Simulation summary

compound	system	theory	remark	O K-edge absorption threshold (taken at a cross-section of 0.25 Mb) [eV]	centroid energy of the O K-edge absorption spectrum between 528 and 548 eV [eV]	photon energy of the 1st of 4 absorption maxima at the oxygen K edge [eV]	photon energy of O K-edge absorption peak 2 of 4 [eV]	energy of the 3rd of 4 absorption maxima at the oxygen K edge [eV]	energy position of peak 4 of 4 in the O K-edge X-ray absorption near-edge structure [eV]
non-crystalline InGaZnO4	O atom (neighbours Ga at 1.87 Å (which has 4 O), Zn at 1.89 Å (4 O), Zn at 1.96 Å (4 O); 2.54 Å from the defect) at an O vacancy (charge 0; the missing O was bonded to 1 In and 3 Zn; nearest metals In at 1.6 Å, Zn at 1.8 Å, Zn at 2.2 Å, Zn at 2.6 Å and In at 3.2 Å), convolved with a 1 eV broadening function, energies calibrated on the observed peak of ZnO	r2SCAN with a full core hole	such values missed their lab check; a learned potential made the glass	532.06	538.83	533.6	538.4	542.8	545.4